DFT results

compound & case & theory & BE relative to the VBM [eV] \\
\hline
stannite silver zinc tin sulfide & Ag 3d5/2 & HSE06 & 364.97 \\